Computed values

## ruthenium(0001) carrying a quarter monolayer of oxygen in hcp hollows, (2×2), band of the C-H stretch of CH bonded to two C and Ru (10 modes per cell) at the reacting site after the step RuCp2 → Ru(C5H5)* + C5H5*, 1.0 nm² per periodic cell
r²SCAN+rVV10 results
remark: such values missed their lab check in r2SCAN+rVV10; the product may have lower forms
intensity-weighted average harmonic wavenumber: 3226 cm-1
anharmonic vibrational frequency in the Morse approximation: 3100 cm-1
harmonic wavenumber after deuteration (H → D): 2393 cm-1